DFT results

[PBEsol+D3(BJ)] BiSb3Se3Te3, isolated sheet: calculated widest gap near the Fermi level = 0.750 eV, calculated gap between filled and empty levels = 0.750 eV
[HSE06@PBE] Mg2CdZnS2O2 (space group Pm, monoclinic), N_{O} defect (next to 2 Mg), N doping level: 12.5%: calculated widest gap near the Fermi level = 1.413 eV, calculated gap between filled and empty levels = 1.413 eV, net spin moment of the cell = 1 μB, largest spin moment on one atom = 0.244 μB